Formula & Space group & Case & Theory & Remark & Result \\
\hline
amorphous Al2O3 on amorphous In3GaZn2O8 & - & O atom (bonded to 1 H at 1.02 Å and 2 Al at 1.75 to 1.81 Å; bonded to the added H; 3.6 Å into the amorphous Al2O3 from the interface) at interstitial H (charge +1; 4.1 Å into the amorphous Al2O3 from the interface) in a stack & r²SCAN ΔSCF on HSE06 geometries & atoms' shifts narrowly missed their lab check; one small model of the interface; includes a wider rearrangement of the stack; includes this model's interface dipole & O 1s chemical shift from the average binding energy in the bulk-like region of the amorphous In3GaZn2O8 in the absence of the defect 2.33 eV \\
clean Mo(110) & - & reaction [C5H4N]* + HfCl4 → Cl* + [C5H4N]HfCl3* at a full inhibitor layer of pyridine (bound by pyridine → C5H4N* + ½ H2; 4.6 per nm²), A = 1.54 nm², P = 10 Pa & transition-state theory on optB88-vdW//r²SCAN+rVV10 & not checked against measurements; the product can fall back, so it assumes a further step that takes 1 s; with estimated vibrations & log10(r_net / s⁻¹) per site at 150 °C, competing reactions neglected -12.7; log10(r_net / s⁻¹) per site at 250 °C, competing reactions neglected -12.8; log10(r_net / s⁻¹) per site at 350 °C, competing reactions neglected -12.8 \\
In-Ga-O in the amorphous phase (In:Ga at. ratio 1:1) & - & O atom (bonded to 2 In and 1 Ga; 2.53 Å from the defect) at interstitial H (charge -1; as H on metal; nearest metals Ga at 1.8 Å, In at 2.0 Å, In at 2.7 Å, In at 3.1 Å and In at 3.4 Å) & r²SCAN & such values missed their lab check; a learned potential made the glass; usually not the lowest form at this charge; includes a lasting rearrangement of the glass & electric quadrupole coupling constant C_Q of the O-17 nucleus 4.93 MHz; ηQ 0.69 \\
InGaZnO4 in a low-density amorphous state at 5.53 g/cm³ & - & In atom (bonded to 6 O; to 5 O without the defect; 2.70 Å from the defect) at interstitial H (charge -1; as a hydroxyl; nearest metals In at 2.5 Å, In at 2.7 Å, Zn at 2.7 Å, In at 2.7 Å and In at 2.9 Å) & r²SCAN & such values missed their lab check, which had only other elements; a learned potential made the glass; metals trap two of the electrons, and in HSE06 such forms are almost never as stable as charge +1; includes a lasting rearrangement of the glass & quadrupole coupling constant C_Q of ¹¹⁵In -200 MHz; ηQ 0.84 \\
reaction SiCl2(NH2)(g) + e⁻ → SiCl(NH2)⁺(g) + Cl(g) + 2e⁻ & - & - & B2GP-PLYP-D3(BJ)//ωB97X-D3(BJ) & not checked against measurements & 0 K thermochemical limit for the reaction 11.57 eV \\
fourth transition state in the aqueous cleavage of the Si-N bond of SiF3-NHSiH3 (a cluster model of silicon nitride) by NH3 & - & 3 further explicit waters, etchant at 1 mol/L, associative path; at this point: Si-N breaks & ωB97M-V/SMD//B3LYP-D4 & - & Wiberg bond order between the central Si and the leaving N 0.05; net atomic charge of the silicon centre from intrinsic atomic orbitals 2.00 e; IAO-derived partial atomic charge on the N being displaced -1.02 e \\
beta-Si3N4 & P63/m & Cr on Si's site, in its lowest form at each charge & r²SCAN & not checked against measurements & (2-/-) defect level above the top of the valence band 3.77 eV; pressure coefficient of the energy separation from the VBM up to the (-1/-2) level 24 meV/GPa; ∂(E_CBM − ε(-1/-2))/∂P -9 meV/GPa \\
tetragonal GeSi3 & No. 115 & K on the Ge site, alloy with an ordered atomic arrangement & DD-RSH-CAM & a charge may not be stable; unreliable, as a larger cell changes the relaxation energy greatly; this method missed its lab check on levels & relaxation energy for hole capture in charge state 0 0.30 eV \\